Simulation summary

Formula, Space group, Functional, Imaginary part of the interband dielectric function at 0.5 eV, Imaginary part of the interband dielectric function at 0.75 eV, Imaginary part of the interband dielectric function at 1 eV, Imaginary part of the interband dielectric function at 1.25 eV, Imaginary part of the interband dielectric function at 1.5 eV, Imaginary part of the interband dielectric function at 2 eV
Y4NiIr3, Pmmm, r²SCAN, 90, 55, 35, 24, 17, 9.9